Simulation summary

Mg4Y3Cu2, thin (001)-oriented layer, around 8 Å in thickness, indices relative to the ordered structure's axes / r2SCAN meta-GGA / work function Φ 3.2 eV